Calculated properties

Q: What does r2SCAN+rVV10 give for MoO<sub>3</sub> [Pc, monoclinic]?
A: The electron mass (at 11° from c) is 1.3 m_e, the electron mass (along b) is 2.4 m_e and the electron mass (at 11° from the normal to the bc plane) is 2.7 m_e.

Q: What does r²SCAN give for Ca<sub>2</sub>O<sub>2</sub>F<sub>5</sub> [Cmmm, orthorhombic]?
A: The magnetic moment is 0.11 μB per atom.

Task: estimate the r2SCAN+U result for AcFe<sub>3</sub>B<sub>4</sub>O<sub>12</sub> [R32, rhombohedral].
Answer: volume 10.5 Å³ per atom

Q: What does r²SCAN give for ZrFe5Al7 [Imm2]?
A: The mean Bader basin volume (Zr) is 15.2 Å³, the mean Bader basin volume (Fe) is 18.5 Å³ and the mean Bader basin volume (Al) is 10.7 Å³.

Task: estimate the r²SCAN result for ZnSr<sub>2</sub>PoO<sub>6</sub> [C2/m, monoclinic].
Answer: hole mass (along b) 0.46 m_e, hole mass (at 2° from c) 1.2 m_e and hole mass (at 2° from the normal to the bc plane) 13 m_e

Task: estimate the r²SCAN result for InAu<sub>5</sub>Sr [I-4m2, tetragonal].
Answer: states at the Fermi level per eV per atom of its element (Sr 4d) 0.41, states at the Fermi level per eV per atom of its element (Au 5d) 0.058, states at the Fermi level per eV per atom of its element (In 5s) 0.075 and states at the Fermi level per eV per atom of its element (In 5p) 0.32

Q: What does r²SCAN give for AcAgHg [P-6m2]?
A: The colour CIELAB (L*) is 86, the colour CIELAB (a*) is -2, the colour CIELAB (b*) is 19 and the colour CIELAB (C*) is 19.

Q: What does r²SCAN give for ordered Ba<sub>0.5</sub>Sr<sub>0.5</sub>Si<sub>2</sub> [C222<sub>1</sub>, orthorhombic]?
A: The formation energy is -0.43 eV per atom.

Q: What does r²SCAN give for AlMn<sub>3</sub>Hf<sub>2</sub> [P6<sub>3</sub>/mmc, hexagonal]?
A: The resistivity times mean free path along worst axis is 28.3 ×10⁻¹⁶ Ω m².

Q: What does r²SCAN give for Ni2Pt3Ge [Cmmm]?
A: The formation energy is -0.18 eV per atom.

Task: estimate the r²SCAN result for PdSrP [P-6m2, hexagonal].
Answer: reflectance (450 nm) 44 %, reflectance (550 nm) 45 %, reflectance (633 nm) 44 % and reflectance (650 nm) 42 %

Task: estimate the HSE result for Ta<sub>3</sub>MoP<sub>6</sub>O<sub>24</sub> [R3, rhombohedral].
Answer: sizes of the largest moments within atomic spheres (Mo) 1.75 μB